First-principles data

According to PBE, CeLaNiO4 (I4mm, No. 107) ((001) biaxial strain, ε = -1.5%) (remark: doubtful) has a D(E) averaged from about 0.2 eV below to about 0.2 eV above EF of 0.883 states/eV per atom, an energy relative to the unstrained structure of 4.463 meV/atom and a mean in-plane stress σ∥ (positive = tensile) of -3.665 GPa. At the PET-OMat-S (machine-learned potential) level, CaMg4Sb4Sr (P2/m, No. 10) shows a volume of 29.8 A^3/atom.